Computed values

Compound; Space group; System; Functional; ⟨δ⟩ relative to NpAl₂ [mm/s]
Na₅Np₃O₁₂; P6̄2m; Mössbauer signal from 237Np nuclei; r²SCAN; -62
Rb₄LiNp₃O₁₂; I4/mmm; Mössbauer signal from 237Np nuclei; r²SCAN; -65